Calculated properties

Q: What does PBEsol give for PbGe3Te4 [Pm] (remark: doubtful: it includes the strain energy of another functional's geometry)?
A: The enthalpy of formation is -0.1 eV per atom.

Task: estimate the PBE result for SnSrTi2O6 [Fm-3m] (remark: doubtful: it includes the strain energy of another functional's geometry).
Answer: enthalpy of formation -2.7 eV per atom

Task: estimate the PBEsol result for ZrNb3O8 [Cm].
Answer: enthalpy of formation -2.7 eV per atom

Task: estimate the SevenNet-0 (machine-learned potential) result for Sn3GeSi2N8 [Pm].
Answer: enthalpy of formation -0.2 eV per atom

Task: estimate the MACE-MPA-0 (machine-learned potential) result for MgZn2O3 [P3m1] (P3m1 order with 33% unlike pairs).
Answer: enthalpy of formation -2.0 eV per atom

Q: What does PET-OMat-S (machine-learned potential) give for PbCdTe2 [R-3m]?
A: The enthalpy of formation is -0.3 eV per atom.

Task: estimate the PBE result for Y4Sb2Te3 [P-43m].
Answer: enthalpy of formation -0.8 eV per atom

Q: What does PET-OMat-S (machine-learned potential) give for In2Ga2As3Sb [P3m1] (remark: doubtful: it includes the strain energy of another functional's geometry)?
A: The enthalpy of formation is -0.2 eV per atom.

Task: estimate the MACE-MPA-0 (machine-learned potential) result for SrPbTiSnO6 [Pmm2].
Answer: enthalpy of formation -2.4 eV per atom

Task: estimate the PBE result for In2BAlN4 [I-42m].
Answer: enthalpy of formation -0.3 eV per atom

Task: estimate the MACE-MPA-0 (machine-learned potential) result for La2Au4AgIn [R-3m] (remark: doubtful: it relaxed to a cell whose proportions differ from the given one's by over 8%).
Answer: enthalpy of formation -0.7 eV per atom

Q: What does r2SCAN give for PtNi4Si10 [Immm]?
A: The enthalpy of formation is -0.4 eV per atom.

Task: estimate the PBEsol result for PbGe2SiO8 [Pmmm].
Answer: enthalpy of formation -1.6 eV per atom

Task: estimate the r2SCAN result for HfTaW4 [F-43m] (remark: doubtful: it includes the strain energy of another functional's geometry).
Answer: enthalpy of formation -0.1 eV per atom

Task: estimate the RPBE result for GeSi2O6 [C2] (remark: doubtful: it includes the strain energy of another functional's geometry).
Answer: enthalpy of formation -2.1 eV per atom

Q: What does LDA give for MgCd4Te5 [Imm2] (remark: doubtful: it includes the strain energy of another functional's geometry)?
A: The enthalpy of formation is -0.4 eV per atom.